Simulation summary

rev-vdW-DF2 predicts that the reaction AlH(Me-amd)* → Al(Me-amd)* + H* on Al/Co-terminated CoAl(110) (Me-amd: N,N'-dimethylacetamidinate) (remark: this method puts whole depositions too far uphill) has a reaction energy E_rxn, non-interacting separate adsorbates of -0.08 eV.

optB88-vdW//rev-vdW-DF2 predicts that the reaction H2O* + Cl* → HCl* + OH* on Si-terminated TaSi2(10-12) (remark: not checked against measurements) has a reaction energy E_rxn, non-interacting separate adsorbates of 0.36 eV.

RPBE//rev-vdW-DF2 gives the reaction Mo(NH)(CO)2* → Mo(NH)(CO)* + CO* on Mo/N-terminated β-Mo2N(001) (remark: this method puts whole depositions too far uphill) a reaction energy E_rxn, non-interacting separate adsorbates of 0.12 eV.

r2SCAN+rVV10//rev-vdW-DF2 predicts that the reaction SiF3* → SiF2* + F* on W(110) (remark: not checked against measurements) has a reaction energy E_rxn, non-interacting separate adsorbates of 0.28 eV.

rev-vdW-DF2 predicts that cyclo[C(CH2CH3)(SiCl2)CHCHCHCH]* → EtCp* + SiCl2* on Ni/Si-terminated NiSi(111) (remark: not checked against measurements) has a reaction energy E_rxn, non-interacting separate adsorbates of -0.60 eV.

rev-vdW-DF2 predicts that the reaction Rh(Cp)* → Rh* + (Cp)* on Al/Rh-terminated RhAl(110) (remark: this method puts whole depositions too far uphill) has a reaction energy E_rxn, non-interacting separate adsorbates of 0.84 eV.

RPBE//rev-vdW-DF2 predicts that the reaction Mo((CH3)3CN)2(CH3NCH2)(N(CH3)2)* → Mo((CH3)3CN)2(N(CH3)2)* + CH3NCH2* on Si-terminated tetragonal MoSi2(112) (remark: this method puts whole depositions too far uphill) has a reaction energy E_rxn, non-interacting separate adsorbates of -1.15 eV.

r2SCAN+rVV10//rev-vdW-DF2 predicts that CH3NCCH* + O* -> CH2NCCH* + OH* on Ru (10-11) (remark: not checked against measurements) has a reaction energy E_rxn, non-interacting separate adsorbates of 0.54 eV.

rev-vdW-DF2 on r2SCAN+rVV10 geometries gives the reaction Si-C + NH3 → Si-NH2 + H-C of one molecule with one Si-C bond in amorphous Si-O-C network in which 9% of the atoms are C and none are H (model stoichiometry Si42C10O64) (at one 1.96 Å bond picked for a low product, with the attacked Si bonded to 3 O and 1 C, and the leaving C to 4 Si at angles of 105°, 106° and 127° to the bond) (remark: the same calculation in r2SCAN+rVV10 missed its lab check on reaction energies; the glass is a bond-switching model) an overall reaction energy from the free gas molecule and guest-free glass to the product (negative if downhill) of -1.63 eV.

RPBE//rev-vdW-DF2 predicts that the loss of one H atom from adsorbed MoHI3 to the Mo(110) surface, leaving MoI3* and H* (remark: this method puts whole depositions too far uphill; a bond is so stretched that an adsorbate may be little more than its pieces) has a reaction energy E_rxn, non-interacting separate adsorbates of -0.13 eV.

rev-vdW-DF2 on r2SCAN+rVV10 geometries gives the reaction Si-N + H2 → Si-H + H-N of one molecule with one Si-N bond in Si44N62H26 model of a-SiN:H with 20% hydrogen content (for one representative 1.8 Å Si–N bond, attacked Si coordinated by 4 N, leaving N by 3 Si, at 113° and 140° to the breaking bond) (remark: the same calculation in r2SCAN+rVV10 missed its lab check on reaction energies; the glass is a bond-switching model) an overall reaction energy from the free gas molecule and guest-free glass to the product (negative if downhill) of 1.56 eV.

rev-vdW-DF2 predicts that the reaction Rh(Me-amd)(CO)* → Rh(Me-amd)* + CO* on Si-terminated MnP-type RhSi(011) (axes b < a < c) (Me-amd: N,N'-dimethylacetamidinate) (remark: this method puts whole depositions too far uphill) has a reaction energy E_rxn, non-interacting separate adsorbates of 0.56 eV.

rev-vdW-DF2//r2SCAN+rVV10 predicts that the reaction HfCp(NMe2)3 → Hf(C5H5)(NMe2)2* + NMe2* (HfCp(NMe2)3 = (cyclopentadienyl)tris(dimethylamido)hafnium) at a full inhibitor layer of methanesulfonic acid (bound by MeSO3H → CH3SO3* + ½ H2; 5.4 per nm²) on bare Cu(111) (1.48 nm² cell) (remark: not checked against measurements; a surface atom is drawn up, over an unknown barrier; includes a rearrangement of the surface; the inhibitors move aside, over an unknown barrier; the reference layer relaxed to a lower form) has a ΔE_rxn (separated reactants → adsorbed products) of 0.31 eV.

HSE06-D3(BJ)//r2SCAN+rVV10 gives the reaction InMe3 → InMe2* + Me* (dissociative adsorption) on bare α-Al2O3(0001) (1.37 nm² cell) (remark: not checked against measurements; other bonds change too) a relative energy of the product (non-interacting reactants taken as zero) of -2.74 eV.

r2SCAN+rVV10 predicts that the reaction SiH2Cl* → SiH2* + Cl* (decomposition of an adsorbed fragment; the group's Cl moves to a surface Si atom that is three or more bonds from its site, and its Si atom bonds to a surface Si atom that is two bonds from its site) at the two atoms of one dimer (Si-SiH2Cl and Si-Cl) on otherwise clean Si(001)-2×1 with one Ge atom in the nearest top site of the same kind that isn't bonded to the site (2.36 nm² supercell) (remark: not checked against measurements) has a reaction energy for forming the product at the most favourable site found of -0.94 eV.

rev-vdW-DF2 predicts that the reaction Rh(EtCp)(cod)* + O* → Rh(cod)* + cyclo[C(CH2CH3)(O)CHCHCHCH]* on Rh(211) (cod: 1,5-cyclooctadiene) (remark: this method puts whole depositions too far uphill) has a reaction energy E_rxn, non-interacting separate adsorbates of -0.72 eV.

rev-vdW-DF2//r2SCAN+rVV10 gives the reaction C3H8Cl2NSi* + H* → C3H9Cl2NSi at a full inhibitor layer of trichloro(propyl)silane (bound by Si(nPr)Cl3 + H* → SiC3H7Cl2* + HCl; 2.6 per nm²) on amorphous Si3N4 surface with 4.3 NH2 nm⁻² and 4.3 NH nm⁻² (surface cell area 1.16 nm²) (remark: r2SCAN+rVV10 missed its lab check on layers' densities and losses; its edge-sharing tetrahedra may be unusually reactive; one patch of a glass that a learned potential made; other bonds change too; the slab has a lower form) a reaction energy excluding product desorption of 1.96 eV, a ΔEr (gaseous product desorbed) of 2.82 eV and a by-product desorption energy of 0.86 eV.

rev-vdW-DF2 gives the surface reaction cyclo[C(CH2CH3)(SiCl3)CHCHCHCH](ads) → cyclo[C(CH2CH3)(SiCl2)CHCHCHCH](ads) + Cl(ads) on IrSi(011) (Si termination, b < a < c setting) (remark: not checked against measurements) a reaction energy E_rxn, non-interacting separate adsorbates of -1.76 eV.

r2SCAN+rVV10 predicts that the reaction Zn-O + H2O → Zn-OH + H-O of one molecule with one Zn-O bond in amorphous InGaZnO4 (at one 1.97 Å bond picked for a low transition state, with the attacked Zn bonded to 4 O, and the leaving O to 2 Zn and 2 In at angles of 84°, 113° and 166° to the bond) (remark: this method missed its lab check on reaction energies; a learned potential made the glass; other bonds change too; the search is unsure in glasses with a metal; the attacked bond doesn't fully break) has an overall reaction energy from the free gas molecule and guest-free glass to the product (negative if downhill) of -0.49 eV.

HSE06-D3(BJ)//r2SCAN+rVV10 gives the etch step (*Si)Si(OH)3 + H2O2(g) → *Si(OH) + Si(OH)4(g) (H2O2 breaking the last Si-Si back bond; once the site has reacted with 2 H2O) on Si(111), with one H on each top Si atom (1.15 nm² cell) (remark: not checked against measurements; may include the relief of strain in an etched pit) a ΔE (separated reactants → separated products) of -5.00 eV.

rev-vdW-DF2 gives Ta(CH3)2NCl2* → Ta(CH3)NCl2* + CH3* on the N-terminated ε-TaN(10-11) surface (remark: this method puts whole depositions too far uphill) a reaction energy E_rxn, non-interacting separate adsorbates of -1.00 eV.

rev-vdW-DF2 predicts that the reaction CH2CO* → CH2C* + O* on Ir(111) (remark: not checked against measurements) has a reaction energy E_rxn, non-interacting separate adsorbates of -0.23 eV.

HSE06-D3(BJ)//r2SCAN+rVV10 predicts that the reaction O-H* + AlCl3 → O-AlCl2* + HCl at a full inhibitor layer of (dimethylamino)trimethylsilane (bound by SiMe3(NMe2) + H* → SiC3H9* + C2H7N; 0.7 per nm²) on methylated amorphous SiO2 as a model for SiOCH, with 2.8 Si–CH3 nm⁻² and 1.4 OH nm⁻² (surface cell area 1.45 nm²) (remark: not checked against measurements; one patch of a glass that a learned potential made; the slab may have a lower form) has a ΔE_rxn (separated reactants → separated products) of 0.55 eV.

optB88-vdW//rev-vdW-DF2 gives the reaction Ti(CH3CH(CH3)O)2(NH3)* → Ti(CH3CH(CH3)O)(NH3)* + CH3CH(CH3)O* on N/Ti-terminated TiN(100) (remark: this method puts whole depositions too far uphill) a reaction energy E_rxn, non-interacting separate adsorbates of 1.47 eV.